Q: What does r2SCAN give for CaEu4C3P2 (Pnma)?
A: The crystallographic density D_x is 6.03 g/cm³, the ΔE vs. competing phases is 34 meV/atom and the energy of cohesion is 4.82 eV per atom.

Task: estimate the r2SCAN result for the (112̄2) surface plane of CLu₅Si₃ (No. 193).
Answer: WF 3.4 eV

Q: What does r2SCAN+rVV10 give for B₂O₆PbZn (No. 13)?
A: The K_0 is 153 GPa.

Q: What does r2SCAN give for AgReO3 (Pn-3)?
A: The computed energy gap is 0.0 eV.